Simulation summary

the B impurity in Pt at T = 650 K was studied in r2SCAN, where its E_seg at the most stable site equals -1.16 eV and its solute misfit volume equals 9.26 Å^3. the S impurity in Cu at T = 600 K was studied in r2SCAN, where its E_seg at the most stable site equals -1.27 eV and its solute misfit volume equals 3.91 Å^3. Within r2SCAN, the Pb impurity in Pt at T = 900 K is found to have an E_seg at the most stable site of -1.03 eV and a solute misfit volume of 6.91 Å^3.